Computed values

Si(100)-(2×1), with one H on each dimer atom, etch step F2(g) → F (on a further Si) + F (on a further Si), with the surface's Si-Si parted (the first reaction of F2 near the Si-Si dimer bond of (*O)2(*SiH)SiH; O inserted in two of its back bonds), 1.18 nm² cell by r²SCAN+rVV10 → zero-point correction to the reaction energy (from the separated reactants to the product) 0.06 eV